Computed values

At the r2SCAN+rVV10 level, Tl$_{2}$PdBr$_{3}$F (Amm2, #38) shows a ΔE$_{f}$ of -0.97 eV/atom. According to r2SCAN+rVV10, CsH (P-6m2) has a ΔE$_{f}$ of -0.28 eV/atom. When CsH (NaCl type, Fm-3m) is measured, the formation enthalpy is -11.92 kcal/mol. At the DFT-r2SCAN level, Pt$_{3}$Al$_{4}$ (P4/mmm, #123) shows a ΔE$_{f}$ of -0.94 eV/atom. According to DFT-r2SCAN, Li$_{2}$CdSnS$_{4}$ (I$\bar{4}$2m, #121) has a ΔE$_{f}$ of -1.01 eV/atom. At the DFT-HSE06 level, BaSbO$_{3}$ (R$\bar{3}$, #148) shows a ΔE$_{f}$ of -2.01 eV/atom. According to r2SCAN+rVV10, Na$_{4}$SnSb$_{3}$ (Amm2, #38) has a ΔE$_{f}$ of -0.39 eV/atom. According to DFT-r2SCAN, ZrNi$_{2}$Pt (I4/mmm, #139) has a ΔE$_{f}$ of -0.63 eV/atom. According to DFT-r2SCAN, SrPd$_{2}$ (P6$_{3}$/mmc, #194) has a ΔE$_{f}$ of -0.63 eV/atom. According to r2SCAN+rVV10, YCuCdP$_{2}$ (P2$_{1}$/m, #11) has a ΔE$_{f}$ of -0.80 eV/atom. At the DFT-r2SCAN level, LiI$_{3}$ (P4$_{2}$/m, #84) shows a ΔE$_{f}$ of -0.67 eV/atom. At the DFT-r2SCAN level, CsTlWO$_{4}$ (C2/m, #12) shows a ΔE$_{f}$ of -2.06 eV/atom. According to vdW-DF3-opt2, LiBrO3·H2O (P1) has a ΔE$_{f}$ of -0.84 eV/atom. At the DFT-r2SCAN level, delta-Y$_{2}$S$_{3}$ (P2$_{1}$/m, #11) shows a ΔE$_{f}$ of -2.40 eV/atom. As measured, it has a formation enthalpy of -1180 kJ/mol (298 K). According to DFT-r2SCAN, ThUC2 (R-3m) has a ΔE$_{f}$ of -0.36 eV/atom. According to r2SCAN+rVV10, LiCdBSe$_{3}$ (P2$_{1}$, #4) has a ΔE$_{f}$ of -0.61 eV/atom. At the DFT-r2SCAN level, Ti$_{2}$Ni$_{3}$Pd$_{3}$ (P6$_{3}$/mmc, #194) shows a ΔE$_{f}$ of -0.49 eV/atom. At the r2SCAN+U level, Li2GaVO4 (I-4m2) shows a ΔE$_{f}$ of -2.33 eV/atom. At the DFT-r2SCAN level, Li$_{7}$TaO$_{6}$ (R3, #146) shows a ΔE$_{f}$ of -2.38 eV/atom. At the DFT-r2SCAN level, LiHg(BF$_{4}$)F$_{2}$ (P1, #1) shows a ΔE$_{f}$ of -2.61 eV/atom. At the DFT-r2SCAN level, NaVO2(OH)2 (C2) shows a ΔE$_{f}$ of -1.88 eV/atom. At the DFT-HSE06 level, CdGaPS (Cc, #9) shows a ΔE$_{f}$ of -0.56 eV/atom. According to DFT-r2SCAN, weberite-type La$_{3}$TaO$_{7}$ (Cmcm, #63) has a ΔE$_{f}$ of -3.65 eV/atom. At the r2SCAN+rVV10 level, GeSbS2I (P21/m) shows a ΔE$_{f}$ of -0.28 eV/atom. According to DFT-r2SCAN, LiBiO$_{3}$ (R$\bar{3}$, #148) has a ΔE$_{f}$ of -1.29 eV/atom.